Calculated properties

a (111) superlattice of rock-salt MgO and ZnO, 2 and 1 cation planes in turn, stress-free, space group P-3m1, pseudocubic axes a ≤ b ≤ c, single domain at 0 K and fixed strain | PBEsol (remark: not checked against measurements; r2SCAN+rVV10 misses the rise in permittivity seen in real (Be,Mg)O films) | lowest principal value of the static dielectric constant κ: 12.8 | intermediate principal value of the static permittivity tensor: 14.9 | highest principal value of the static permittivity tensor: 14.9
8-formula-unit perovskite BaZrO3 cell containing 1 La and 1 Li in place of Ba atoms, lowest arrangement found, stress-free, space group Pm, pseudocubic axes a ≤ b ≤ c, single domain at 0 K and fixed strain | PBEsol (remark: the same calculation in r2SCAN+rVV10 missed its lab check; a very soft mode makes the permittivity uncertain along one axis; the cell is polar, so this may be a frozen ferroelectric's response) | lowest principal value of the static dielectric constant κ: 45.4 | intermediate principal value of the static permittivity tensor: 69.4 | highest principal value of the static permittivity tensor: 90.3
perovskite cell of 8 SrTiO3 units with 4 of its strontium atoms replaced by barium, one quasi-random cell, (110) film at -2% biaxial strain, space group Ama2, pseudocubic axes a ≤ b, single domain at 0 K and fixed strain | PBEsol (remark: the same calculation in r2SCAN+rVV10 missed its lab check; for one orientation of the dopants; the cell is polar, so this may be a frozen ferroelectric's response; omits the quantum motion that keeps real SrTiO3 non-polar) | lowest principal value of the static dielectric constant κ: 70.2 | intermediate principal value of the static permittivity tensor: 81.6 | highest principal value of the static permittivity tensor: 136
anatase TiO2 with 1 La for Ti and 1 P for Ti in 16 formula units, lowest arrangement found, stress-free, space group P1, the ideal anatase cell's axes a ≤ b, single domain at 0 K and fixed strain | PBEsol (remark: the same calculation in r2SCAN+rVV10 missed its lab check; the cell is polar, so this may be a frozen ferroelectric's response) | lowest principal value of the static dielectric constant κ: 26.5 | intermediate principal value of the static permittivity tensor: 47.6 | highest principal value of the static permittivity tensor: 56.3
perovskite cell of 8 SrZrO3 units with 6 of its zirconium atoms replaced by tin, one quasi-random cell, stress-free, space group P21/m, pseudocubic axes a ≤ b ≤ c, single domain at 0 K and fixed strain | LDA (remark: the same calculation in r2SCAN+rVV10 missed its lab check) | lowest principal value of the static dielectric constant κ: 16.7 | intermediate principal value of the static permittivity tensor: 18.8 | highest principal value of the static permittivity tensor: 19.8
Ruddlesden-Popper form of Sr5Hf4O13, stress-free, space group Cmc21, the ideal Ruddlesden-Popper cell's axes a ≤ b, single domain at 0 K and fixed strain | LDA (remark: not checked against measurements) | lowest principal value of the static dielectric constant κ: 20.8 | intermediate principal value of the static permittivity tensor: 24.3 | highest principal value of the static permittivity tensor: 28.9
CaTiO3 (perovskite, 8 f.u.) with In-for-Ti substitution (×1) and interstitial H (×1), lowest arrangement found, stress-free, space group P1, pseudocubic axes a ≤ b ≤ c, single domain at 0 K and fixed strain | PBEsol (remark: the same calculation in r2SCAN+rVV10 missed its lab check; the cell is polar, so this may be a frozen ferroelectric's response; r2SCAN+rVV10 overestimates undoped CaTiO3's permittivity) | lowest principal value of the static dielectric constant κ: 44.6 | intermediate principal value of the static permittivity tensor: 68.3 | highest principal value of the static permittivity tensor: 178
layered perovskite Sr5Ti4O13 (Ruddlesden-Popper type) with Pb occupying 4 of the Sr sites in every 2 formula units, lowest arrangement found, stress-free, space group P-1, the ideal Ruddlesden-Popper cell's axes a ≤ b, single domain at 0 K and fixed strain | PBEsol (remark: the same calculation in r2SCAN+rVV10 missed its lab check) | lowest principal value of the static dielectric constant κ: 53.3 | intermediate principal value of the static permittivity tensor: 207 | highest principal value of the static permittivity tensor: 298
perovskite cell of 8 SrZrO3 units with 1 of its strontium atoms replaced by cadmium, stress-free, space group Pm, pseudocubic axes a ≤ b ≤ c, single domain at 0 K and fixed strain | PBEsol (remark: the same calculation in r2SCAN+rVV10 missed its lab check; the cell is polar, so this may be a frozen ferroelectric's response) | lowest principal value of the static dielectric constant κ: 34.7 | intermediate principal value of the static permittivity tensor: 38.2 | highest principal value of the static permittivity tensor: 40.9
rutile TiO2 codoped with 1 Mg_Ti and 1 W_Ti per 16 f.u., lowest arrangement found, stress-free, space group Fmm2, the ideal rutile cell's axes a ≤ b, single domain at 0 K and fixed strain | r2SCAN+rVV10 with PBEsol's Born charges and ε∞ (remark: this method missed its lab check; functionals disagree over twofold along one direction; functionals disagree on how polar it is; the cell is polar, so this may be a frozen ferroelectric's response; undoped rutile TiO2 comes out much too soft) | lowest principal value of the static dielectric constant κ: 263 | intermediate principal value of the static permittivity tensor: 278 | highest principal value of the static permittivity tensor: 319
MgO:Cd (rock salt, 8 Cd_Mg in 16 f.u.), one quasi-random cell, stress-free, space group P1, pseudocubic axes a ≤ b ≤ c, single domain at 0 K and fixed strain | PBEsol (remark: the same calculation in r2SCAN+rVV10 missed its lab check; the gap is narrow, which makes responses unsure; r2SCAN+rVV10 misses the rise in permittivity seen in real (Be,Mg)O films) | lowest principal value of the static dielectric constant κ: 20.9 | intermediate principal value of the static permittivity tensor: 23.6 | highest principal value of the static permittivity tensor: 27.9
perovskite cell of 8 SrHfO3 units with 1 of its strontium atoms replaced by zinc, stress-free, space group Pm, pseudocubic axes a ≤ b ≤ c, single domain at 0 K and fixed strain | LDA (remark: the same calculation in r2SCAN+rVV10 missed its lab check) | lowest principal value of the static dielectric constant κ: 22.7 | intermediate principal value of the static permittivity tensor: 25.3 | highest principal value of the static permittivity tensor: 27.3
rutile TiO2 with 1 Ti replaced by V and 1 O by N in a supercell of 16 formula units, lowest arrangement found, stress-free, space group Cm, the ideal rutile cell's axes a ≤ b, single domain at 0 K and fixed strain | LDA (remark: the same calculation in r2SCAN+rVV10 missed its lab check; the cell is polar, so this may be a frozen ferroelectric's response; undoped rutile TiO2 comes out much too soft) | lowest principal value of the static dielectric constant κ: 137 | intermediate principal value of the static permittivity tensor: 165 | highest principal value of the static permittivity tensor: 253
rock-salt BaO with 1 Ca for Ba in 16 formula units, stress-free, space group R3m, pseudocubic axes a ≤ b ≤ c, single domain at 0 K and fixed strain | LDA (remark: the same calculation in r2SCAN+rVV10 missed its lab check; the cell is polar, so this may be a frozen ferroelectric's response) | lowest principal value of the static dielectric constant κ: 54.2 | intermediate principal value of the static permittivity tensor: 63.1 | highest principal value of the static permittivity tensor: 63.1
In/W co-substituted anatase TiO2 with 2 In and 1 W on the Ti sublattice per 16 f.u., lowest arrangement found, stress-free, space group C2, the ideal anatase cell's axes a ≤ b, single domain at 0 K and fixed strain | PBEsol (remark: the same calculation in r2SCAN+rVV10 missed its lab check; the cell is polar, so this may be a frozen ferroelectric's response) | lowest principal value of the static dielectric constant κ: 24.1 | intermediate principal value of the static permittivity tensor: 54.4 | highest principal value of the static permittivity tensor: 58.0